At the hybrid DFT (HSE06) level, a P-on-N substitution in Al7ScN8 in Cm (an ordered alloy, on the 2a site with 4 Al neighbours at a mean 1.94 Å) shows a shortest P–N separation, defect charge +6 of 1.68 angstrom, a magnitude of the P displacement from its lattice site for defect charge +6 of 1.60 angstrom, a shortest P–N separation, defect charge +2 of 1.84 angstrom, a magnitude of the P displacement from its lattice site for defect charge +2 of 0.37 angstrom, a shortest P–Al separation, defect charge +1 of 2.26 angstrom and a magnitude of the P displacement from its lattice site for defect charge +1 of 0.07 angstrom.
At the DD-RSH-CAM level, a P-on-Si substitution in β-Si3N4 shows a shortest P–N separation, defect charge +1 of 1.65 angstrom, a magnitude of the P displacement from its lattice site for defect charge +1 of 0.01 angstrom, a shortest P–N separation, defect charge -1 of 1.71 angstrom, a magnitude of the P displacement from its lattice site for defect charge -1 of 1.40 angstrom, a shortest P–N separation, defect charge -3 of 1.77 angstrom and a magnitude of the P displacement from its lattice site for defect charge -3 of 1.78 angstrom.